B3LYP-D4/C-PCM predicts that the aqueous cleavage of the Si-O bond of Si-OH at a bridgehead of the cage Si(OSiH2O)3SiH (a cluster model of SiO2) by acid hydrolysis with H3O⁺ (3 further explicit waters, etchant at 1 mol/L, associative path) (remark: this method missed its lab check; probably too high, as the hydronium must stay beside the bond) has a Gibbs energy rise at 25 °C (between the two points that set ωB97M-V's barrier) of 90.5 kJ/mol.

B3LYP-D4/C-PCM predicts that the aqueous cleavage of the Si-O bond of Si(C(CH3)3)(CH3)2-OSiH3 (a cluster model of a silylated oxide or low-k film) by F⁻ (1 M etchant, 3 more waters treated explicitly, associative channel) (remark: this method missed its lab check) has a Gibbs energy rise at 25 °C (between the two points that set ωB97M-V's barrier) of 128.8 kJ/mol.

B3LYP-D4/C-PCM predicts that In–P bond cleavage in InCl<sub>2</sub>(H<sub>2</sub>O)-PH<sub>2</sub> (a cluster model of InP) by HF in aqueous solution (microsolvated by 3 extra waters, 1 mol/L etchant, metal binds the entering ligand first) (remark: this method missed its lab check; the metal has fewer neighbors than in many solids, so may react far more easily than its film; the metal may hold too few waters; ωB97M-V's barriers on metals are below measured ones) has a Gibbs energy rise at 25 °C (between the two points that set ωB97M-V's barrier) of 60.1 kJ/mol.

B3LYP-D4/C-PCM predicts that the aqueous cleavage of the Si-O bond of Si(OH)2-O in the ring Si(OH)2O(SiH2O) (a cluster model of strained SiO2) by HO2⁻ (keeping its O-O bond) (1 M etchant, 3 more waters treated explicitly, associative channel) (remark: this method missed its lab check; another of the molecules may react from a side branch more easily) has a Gibbs energy rise at 25 °C (between the two points that set ωB97M-V's barrier) of 36.5 kJ/mol.

B3LYP-D4/C-PCM gives Ge–Ge bond scission in Ge(OH)<sub>3</sub>-GeH<sub>3</sub> (Ge cluster model) by aqueous HF<sub>2</sub>⁻ in the presence of NH<sub>4</sub>⁺ (reactants plus 3 explicit H2O, preformed etchant complex conc. 1 M, associative mechanism) (remark: this method missed its lab check; ωB97M-V's barriers for Ge and SiGe are far above those from measured etch rates) a Gibbs energy rise at 25 °C (between the two points that set ωB97M-V's barrier) of 152.3 kJ/mol.

B3LYP-D4/C-PCM predicts that Si–Si bond oxidation by H<sub>2</sub>SO<sub>5</sub> in water at a SiHF-Si edge site of the H-capped Si10 cage cluster modeling Si(100) (multi-step oxidation pathway, 3 extra explicit waters, 1 mol L⁻¹ pre-associated etchant) (remark: this method missed its lab check) has a Gibbs energy rise at 25 °C (between the two points that set ωB97M-V's barrier) of 91.6 kJ/mol.

B3LYP-D4/C-PCM gives Si–Si bond scission by HF<sub>2</sub>⁻ in water for the silicon model cluster SiH<sub>2</sub>(SiH<sub>3</sub>)–SiH<sub>3</sub> (+1 explicit H2O, [etchant] = 1 M, associative route) (remark: this method missed its lab check; with so few waters the barrier may be far off) a Gibbs energy rise at 25 °C (between the two points that set ωB97M-V's barrier) of 121.1 kJ/mol.

B3LYP-D4/C-PCM gives the aqueous-phase oxidation of Ge(SiH<sub>3</sub>)<sub>3</sub>-SiH<sub>3</sub> (a cluster representing SiGe) at the Ge-Si bond by the ClO⁻ ion (multistep oxidation in 1 M etchant with 3 extra explicit solvent waters) (remark: this method missed its lab check; only the oxidant's O transfer was searched, and its Cl transfer may be much faster; ωB97M-V's barriers for Ge and SiGe are far above those from measured etch rates) a Gibbs energy rise at 25 °C (between the two points that set ωB97M-V's barrier) of 59.4 kJ/mol.

B3LYP-D4/C-PCM predicts that water-induced W–O bond scission in aqueous WO<sub>2</sub>(OH)-OWO<sub>2</sub>OH (a molecular model of WO<sub>3</sub>) (model with 4 extra explicit waters, bond hydrolysis in pure water) (remark: this method missed its lab check; the metal has fewer neighbors than in many solids, so may react far more easily than its film; the metal may hold too few waters; ωB97M-V's barriers on metals are below measured ones; forms with a further bridge, which can be much lower, were left out) has a Gibbs energy rise at 25 °C (between the two points that set ωB97M-V's barrier) of 44.7 kJ/mol.

B3LYP-D4/C-PCM gives H<sub>3</sub>PO<sub>4</sub>-mediated hydrolytic cleavage of the silicon–hydrogen bond of Si(SiH<sub>3</sub>)F<sub>2</sub>-H (a molecular model of silicon) in water (1 M etchant, 3 more waters treated explicitly, associative channel) (remark: this method missed its lab check) a Gibbs energy rise at 25 °C (between the two points that set ωB97M-V's barrier) of 75.3 kJ/mol.

B3LYP-D4/C-PCM predicts that HF<sub>2</sub>⁻-mediated Si–N bond breaking in the SiF<sub>3</sub>-N(SiH<sub>3</sub>)<sub>2</sub> cluster model of silicon nitride in water (no explicit water beyond the model, etchant concentration 1 mol·L⁻¹, associative mechanism) (remark: this method missed its lab check; with so few waters the barrier may be far off; ωB97M-V's Si-N barriers are far below those from measured etch rates) has a Gibbs energy rise at 25 °C (between the two points that set ωB97M-V's barrier) of 53.5 kJ/mol.

B3LYP-D4/C-PCM gives the aqueous cleavage of the Si-Ge bond of SiH2-Ge on an edge of a ten-atom cage cut from silicon and capped with H, as on a (100) face, with Si elsewhere (a cluster model of SiGe) by F⁻ (1 M etchant, 3 more waters treated explicitly, associative channel) (remark: this method missed its lab check; ωB97M-V's barriers for Ge and SiGe are far above those from measured etch rates) a Gibbs energy rise at 25 °C (between the two points that set ωB97M-V's barrier) of 109.1 kJ/mol.

B3LYP-D4/C-PCM gives the water-induced splitting of the Si–N linkage of Si(NH<sub>2</sub>)<sub>2</sub>(OH)-NHSiH<sub>3</sub> (a molecular model of silicon nitride) in aqueous media (associative mechanism, in pure water, 4 extra water molecules treated explicitly) (remark: this method missed its lab check; ωB97M-V's Si-N barriers are far below those from measured etch rates) a Gibbs energy rise at 25 °C (between the two points that set ωB97M-V's barrier) of 61.8 kJ/mol.

B3LYP-D4/C-PCM gives the breaking of the silicon–silicon bond in Si(OH)<sub>3</sub>-Si(SiH<sub>3</sub>)(GeH<sub>3</sub>)<sub>2</sub> (a molecular model of SiGe) by the HF<sub>2</sub>⁻ ion in water (1 M etchant, 3 more waters treated explicitly, associative channel) (remark: this method missed its lab check) a Gibbs energy rise at 25 °C (between the two points that set ωB97M-V's barrier) of 58.6 kJ/mol.